Computed values

Crystal; Space group; Method; Result
GdMgPt; No. 189; r2SCAN; "nearest neighbours (Mg–Pt) 2.72 Å; nearest neighbours (Gd–Pt) 3.03 Å"
NaLiNbCl6; No. 163; r2SCAN+rVV10; "nearest neighbours (Nb–Cl) 2.42 Å; nearest neighbours (Li–Cl) 2.53 Å; nearest neighbours (Na–Cl) 2.77 Å"
PbSn2I6; No. 166; r2SCAN+rVV10; "nearest neighbours (Sn–I) 3.19 Å; nearest neighbours (Pb–I) 3.23 Å"
Ti4MnPd15; P4/mmm; r2SCAN; "nearest neighbours (Ti–Pd) 2.66 Å; nearest neighbours (Pd–Pd) 2.74 Å; nearest neighbours (Mn–Pd) 2.75 Å"
K2NaAcCl6; No. 14; r2SCAN+rVV10; "nearest neighbours (Na–Cl) 2.77 Å; nearest neighbours (Ac–Cl) 2.87 Å; nearest neighbours (K–Cl) 3.11 Å"
MnNi5; No. 65; r2SCAN; "nearest neighbours (Ni–Ni) 2.44 Å; nearest neighbours (Mn–Ni) 2.49 Å"
La2FeGa10; I4/mmm; r2SCAN; "nearest neighbours (Ga–Ga) 2.44 Å; nearest neighbours (Fe–Ga) 2.54 Å; nearest neighbours (La–Ga) 3.26 Å"
Li4Fe3AlO8; No. 166; r2SCAN+U; "nearest neighbours (Al–O) 1.94 Å; nearest neighbours (Fe–O) 2.02 Å; nearest neighbours (Li–O) 2.12 Å"
Sc3Ir2Sn; P4/mmm; r2SCAN; "nearest neighbours (Sc–Ir) 2.76 Å; nearest neighbours (Sn–Sn) 3.14 Å"
KYP2O7; No. 63; r2SCAN; "nearest neighbours (P–O) 1.51 Å; nearest neighbours (Y–O) 2.21 Å; nearest neighbours (K–O) 2.97 Å"
MgMnSbO6; No. 163; r2SCAN+U; "nearest neighbours (Mn–O) 1.89 Å; nearest neighbours (Sb–O) 1.98 Å; nearest neighbours (Mg–O) 2.12 Å"
SrCuScSe3; Pnma; r2SCAN; "nearest neighbours (Cu–Se) 2.46 Å; nearest neighbours (Sc–Se) 2.67 Å; nearest neighbours (Sr–Se) 3.08 Å"
RhIr4Ga5; No. 123; r2SCAN; "nearest neighbours (Rh–Ga) 2.59 Å; nearest neighbours (Ir–Ga) 2.61 Å"
Mn3CuAl4; No. 123; r2SCAN; "nearest neighbours (Cu–Al) 2.58 Å; nearest neighbours (Mn–Al) 2.64 Å"
La6AsSe3S2; No. 12; r2SCAN+rVV10; "nearest neighbours (La–S) 2.93 Å; nearest neighbours (La–As) 2.98 Å; nearest neighbours (La–Se) 3.05 Å"
C8H6F3N5O2; P-1; r2SCAN+rVV10; nearest neighbours (C–C) 1.38 Å
Cs2Li2P2Se6; No. 12; r2SCAN+rVV10; "nearest neighbours (P–Se) 2.19 Å; nearest neighbours (Li–Se) 2.58 Å; nearest neighbours (Cs–Se) 3.69 Å"
Y2Ni16Al; No. 160; r2SCAN; "nearest neighbours (Ni–Al) 2.30 Å; nearest neighbours (Ni–Ni) 2.35 Å; nearest neighbours (Y–Ni) 2.88 Å"
CsVOBr4; No. 5; r2SCAN+rVV10; "nearest neighbours (V–O) 1.56 Å; nearest neighbours (V–Br) 2.41 Å; nearest neighbours (Cs–Br) 3.62 Å"
ZrPdGa; No. 194; r2SCAN; "nearest neighbours (Pd–Ga) 2.59 Å; nearest neighbours (Zr–Zr) 2.94 Å"
Mn(SO4)2·2H2O; No. 2; r2SCAN+U+rVV10; "nearest neighbours (H–O) 0.99 Å; nearest neighbours (S–O) 1.44 Å; nearest neighbours (Mn–O) 1.86 Å"
InPu2Br6; P-31m; r2SCAN+U; "nearest neighbours (Pu–Br) 2.96 Å; nearest neighbours (In–Br) 3.32 Å"
K3Rh2IrO6; No. 12; r2SCAN; "nearest neighbours (Ir–O) 2.09 Å; nearest neighbours (Rh–O) 2.09 Å; nearest neighbours (K–O) 2.64 Å"
LaNiSi; No. 198; r2SCAN; "nearest neighbours (Ni–Si) 2.25 Å; nearest neighbours (La–Ni) 3.01 Å"